DFT results

1. amorphous SiO2 with 4.1 OH per nm², bis(cyclopentadienyl)ruthenium adsorbed on a full inhibitor layer of butylphosphonic acid (bound by BuPO3H2 + OH* → PC4H10O3* + H2O; 3.4 per nm²), less one molecule per cell,, 1.45 nm² cell: transition-state theory on HSE06-D3(BJ)//r²SCAN+rVV10 (remark: not checked against measurements; one patch of a glass that a learned potential made; the slab has a lower form; with estimated vibrations) Arrhenius activation energy E<sub>a</sub>,des for desorption of the intact molecule, T = 250 °C 0.86 eV, lg(k<sub>des</sub>/s⁻¹), molecular desorption, T = 150 °C 6.0, lg(k<sub>des</sub>/s⁻¹), molecular desorption, T = 250 °C 8.0, lg(k<sub>des</sub>/s⁻¹), molecular desorption, T = 350 °C 9.3
2. a-Si<sub>3</sub>N<sub>4</sub> with 4.3 NH<sub>2</sub>/nm² and 4.3 NH/nm², HfCl4 adsorbed on a full inhibitor layer of acetic acid (bound by AcOH + NH2* → C2H3O2* + NH3; 4.3 per nm²), 1.16 nm² supercell: transition-state theory on r²SCAN+rVV10 (remark: not checked against measurements; one patch of a glass that a learned potential made; the slab has a lower form; with estimated vibrations) Arrhenius activation energy E<sub>a</sub>,des for desorption of the intact molecule, T = 250 °C 1.83 eV, log10 of the desorption prefactor of the molecularly adsorbed species in s⁻¹ at 250 °C 18.0, lg(k<sub>des</sub>/s⁻¹), molecular desorption, T = 150 °C -3.9, lg(k<sub>des</sub>/s⁻¹), molecular desorption, T = 250 °C 0.3, lg(k<sub>des</sub>/s⁻¹), molecular desorption, T = 350 °C 3.1
3. clean W(110), HfCl4 adsorbed on a full inhibitor layer of 3-hexyne (bound by hexyne → C6H9* + ½ H2; 3.4 per nm²), less one molecule per cell,, 1.48 nm² supercell: transition-state theory on r²SCAN+rVV10 (remark: not checked against measurements; with estimated vibrations) Arrhenius activation energy E<sub>a</sub>,des for desorption of the intact molecule, T = 250 °C 0.51 eV, log10 of the desorption prefactor of the molecularly adsorbed species in s⁻¹ at 250 °C 16.5, lg(k<sub>des</sub>/s⁻¹), molecular desorption, T = 150 °C 10.4, lg(k<sub>des</sub>/s⁻¹), molecular desorption, T = 250 °C 11.6, lg(k<sub>des</sub>/s⁻¹), molecular desorption, T = 350 °C 12.4
4. clean Ru(0001), (cyclopentadienyl)tris(dimethylamido)hafnium adsorbed on a full inhibitor layer of butanal (bound by butanal → C4H7O* + ½ H2; 3.8 per nm²), 1.57 nm² supercell: transition-state theory on r²SCAN+rVV10 (remark: not checked against measurements; with estimated vibrations) Arrhenius activation energy E<sub>a</sub>,des for desorption of the intact molecule, T = 250 °C 0.66 eV, log10 of the desorption prefactor of the molecularly adsorbed species in s⁻¹ at 250 °C 19.1, lg(k<sub>des</sub>/s⁻¹), molecular desorption, T = 150 °C 11.3, lg(k<sub>des</sub>/s⁻¹), molecular desorption, T = 250 °C 12.8
5. amorphous HfO2 with 6.7 OH per nm², tetrakis(dimethylamido)hafnium adsorbed on a full inhibitor layer of hexamethyldisilazane (bound by SiMe3(NHSiMe3) + H* → SiC3H9* + SiC3H11N; 2.5 per nm²), less one molecule per cell,, 1.19 nm² cell: transition-state theory on HSE06-D3(BJ)//r²SCAN+rVV10 (remark: not checked against measurements; one patch of a glass that a learned potential made; with estimated vibrations) Arrhenius activation energy E<sub>a</sub>,des for desorption of the intact molecule, T = 250 °C 1.11 eV, lg(k<sub>des</sub>/s⁻¹), molecular desorption, T = 150 °C 5.9, lg(k<sub>des</sub>/s⁻¹), molecular desorption, T = 250 °C 8.4, lg(k<sub>des</sub>/s⁻¹), molecular desorption, T = 350 °C 10.1
6. OH-terminated amorphous Al<sub>2</sub>O<sub>3</sub> (7.2 OH nm⁻²), MoCl5 adsorbed on a full inhibitor layer of benzotriazole (bound by benzotriazole + OH* → C6H4N3* + H2O; 3.6 per nm²), less one molecule per cell,, 1.11 nm² supercell: transition-state theory on optB88-vdW//r²SCAN+rVV10 (remark: not checked against measurements; one patch of a glass that a learned potential made; the slab has a lower form; with estimated vibrations) Arrhenius activation energy E<sub>a</sub>,des for desorption of the intact molecule, T = 400 °C 1.58 eV, lg(k<sub>des</sub>/s⁻¹), molecular desorption, T = 250 °C 3.6, lg(k<sub>des</sub>/s⁻¹), molecular desorption, T = 400 °C 7.0, lg(k<sub>des</sub>/s⁻¹), molecular desorption, T = 550 °C 9.1